Computed values

[HSE06 on r2SCAN geometries] a-InGaZnO4 cooled at a rate of 270 × 10¹² K/s, O atom (bonded to 2 In and 2 Ga; 3.36 Å from the defect) at interstitial H (charge +1; as a hydroxyl; nearest metals Ga at 2.4 Å, In at 2.6 Å, In at 2.8 Å, Zn at 2.9 Å and Ga at 3.1 Å) (remark: such values missed their lab check; a learned potential made the glass): ¹⁷O C_Q = -2.95 MHz